DFT results

An O atom (bonded to 2 In and 1 Ga; 3.84 Å from the defect) at interstitial H (charge -1; as a hydroxyl; nearest metals Ga at 2.4 Å, Ga at 2.4 Å, Ga at 2.5 Å, In at 2.7 Å and In at 2.9 Å) in amorphous 1:4:1 indium-gallium-zinc oxide was studied in LAK on r2SCAN geometries (remark: such values missed their lab check; a learned potential made the glass; metals trap two of the electrons, and in HSE06 such forms are almost never as stable as charge +1; includes a lasting rearrangement of the glass), where its quadrupole coupling C_Q of ¹⁷O equals 4.09 MHz.